| Formula | Case | Theory | Remark | Result |
|---|---|---|---|---|
| vapor-phase protolysis SnCl₂ + (CH₃)₂NNH₂ -> Sn(CH₃N(CH₃)NH)Cl + HCl | - | collision-limit rate theory on PW6B95-D3(BJ)//ωB97X-D3(BJ) | the same calculation in ωB97M-V missed its lab check on rates; no saddle was found, and the real rate may be far lower | log10 k_∞ at 100 °C (upper limit, k_∞ in cm³ molecule⁻¹ s⁻¹) -21.5; log10 k_∞ at 200 °C (upper limit, k_∞ in cm³ molecule⁻¹ s⁻¹) -19.3; log10 k_∞ at 300 °C (upper limit, k_∞ in cm³ molecule⁻¹ s⁻¹) -17.8; log10 k_∞ at 400 °C (upper limit, k_∞ in cm³ molecule⁻¹ s⁻¹) -16.8 |
| ligand-exchange pathway from GaH(C₂H₅)₂ + AlH₃ to GaH₂(C₂H₅) + AlH₂(C₂H₅) in the gas phase | - | collision-limit rate theory on r²SCAN-D4//ωB97X-D3(BJ) | not checked against measurements; no saddle was found, and the real rate may be far lower | log10 k_∞ at 100 °C (upper limit, k_∞ in cm³ molecule⁻¹ s⁻¹) -9.3; log10 k_∞ at 200 °C (upper limit, k_∞ in cm³ molecule⁻¹ s⁻¹) -9.3; log10 k_∞ at 300 °C (upper limit, k_∞ in cm³ molecule⁻¹ s⁻¹) -9.3; log10 k_∞ at 400 °C (upper limit, k_∞ in cm³ molecule⁻¹ s⁻¹) -9.2 |
| the gas-phase protolysis Cu(dmap)2 + H2O2 → Cu(dmap)(OOH) + Hdmap | Hdmap: 1-dimethylamino-2-propanol, dmap: 1-dimethylamino-2-propoxide | collision-limit rate theory on ωB97M-V//ωB97X-D3(BJ) | this method missed its lab check on rates; no saddle was found, and the real rate may be far lower | log10 k_∞ at 100 °C (upper limit, k_∞ in cm³ molecule⁻¹ s⁻¹) -16.3; log10 k_∞ at 200 °C (upper limit, k_∞ in cm³ molecule⁻¹ s⁻¹) -14.3; log10 k_∞ at 300 °C (upper limit, k_∞ in cm³ molecule⁻¹ s⁻¹) -13.0; log10 k_∞ at 400 °C (upper limit, k_∞ in cm³ molecule⁻¹ s⁻¹) -12.1 |
| reaction Rh(hfac)(CO)₂ + H₂O₂ → Rh(OOH)(CO)₂ + Hhfac in the gas phase | Hhfac: hexafluoroacetylacetone (enol), hfac: hexafluoroacetylacetonate | collision-limit rate theory on r²SCAN-D4//ωB97X-D3(BJ) | the same calculation in ωB97M-V missed its lab check on rates; no saddle was found, and the real rate may be far lower; a second search found a slower path, over a saddle | log10 k_∞ at 100 °C (upper limit, k_∞ in cm³ molecule⁻¹ s⁻¹) -20.1; log10 k_∞ at 200 °C (upper limit, k_∞ in cm³ molecule⁻¹ s⁻¹) -17.4; log10 k_∞ at 300 °C (upper limit, k_∞ in cm³ molecule⁻¹ s⁻¹) -15.6; log10 k_∞ at 400 °C (upper limit, k_∞ in cm³ molecule⁻¹ s⁻¹) -14.4 |
| gas-phase ligand exchange Ni(CH2CHCH2)Cp + In(CH3)3 → Ni(CH3)Cp + In(CH2CHCH2)(CH3)2 | - | collision-limit rate theory on PBE0-D3(BJ)//ωB97X-D3(BJ) | not checked against measurements; no saddle was found, and the real rate may be far lower; one step's saddle wasn't found in DFT; needs a change of spin, so may be far slower; another path, which needs no crossing of spins, may set the rate | common logarithm of an upper bound on the second-order rate constant in cm³/molecule/s (100 °C, triplet reaction path, infinite-pressure limit) -21.6; common logarithm of an upper bound on the second-order rate constant in cm³/molecule/s (200 °C, triplet reaction path, infinite-pressure limit) -18.6; common logarithm of an upper bound on the second-order rate constant in cm³/molecule/s (300 °C, triplet reaction path, infinite-pressure limit) -16.6; common logarithm of an upper bound on the second-order rate constant in cm³/molecule/s (400 °C, triplet reaction path, infinite-pressure limit) -15.3 |
| reaction of In(NH₂)Cl₂ with NH₃ to form In(NH₂)₂Cl and HCl in the gas phase | - | collision-limit rate theory on CCSD(T)//ωB97X-D3(BJ) | the same calculation in ωB97M-V missed its lab check on rates; no saddle was found, and the real rate may be far lower | log10 k_∞ at 100 °C (upper limit, k_∞ in cm³ molecule⁻¹ s⁻¹) -22.6; log10 k_∞ at 200 °C (upper limit, k_∞ in cm³ molecule⁻¹ s⁻¹) -19.7; log10 k_∞ at 300 °C (upper limit, k_∞ in cm³ molecule⁻¹ s⁻¹) -17.8; log10 k_∞ at 400 °C (upper limit, k_∞ in cm³ molecule⁻¹ s⁻¹) -16.4 |
| the gas-phase ligand exchange NiH(tmeda)Cl + AlH3 → NiH2(tmeda) + AlH2Cl | tmeda: tetramethylethylenediamine | collision-limit rate theory on PBE0-D3(BJ)//ωB97X-D3(BJ) | not checked against measurements; no saddle was found, and the real rate may be far lower; a ground state's spin is unsure; needs a change of spin, so may be far slower; the pair may be trapped as a complex | common logarithm of an upper bound on the second-order rate constant in cm³/molecule/s (100 °C, triplet reaction path, infinite-pressure limit) -9.4; common logarithm of an upper bound on the second-order rate constant in cm³/molecule/s (200 °C, triplet reaction path, infinite-pressure limit) -9.4; common logarithm of an upper bound on the second-order rate constant in cm³/molecule/s (300 °C, triplet reaction path, infinite-pressure limit) -9.4; common logarithm of an upper bound on the second-order rate constant in cm³/molecule/s (400 °C, triplet reaction path, infinite-pressure limit) -9.4 |
| reaction of HfHF₃ with H₂ to form HfH₂F₂ and HF in the gas phase | - | collision-limit rate theory on PW6B95-D3(BJ)//ωB97X-D3(BJ) | the same calculation in ωB97M-V missed its lab check on rates; no saddle was found, and the real rate may be far lower | log10 k_∞ at 100 °C (upper limit, k_∞ in cm³ molecule⁻¹ s⁻¹) -39.0; log10 k_∞ at 200 °C (upper limit, k_∞ in cm³ molecule⁻¹ s⁻¹) -32.4; log10 k_∞ at 300 °C (upper limit, k_∞ in cm³ molecule⁻¹ s⁻¹) -28.1; log10 k_∞ at 400 °C (upper limit, k_∞ in cm³ molecule⁻¹ s⁻¹) -25.1 |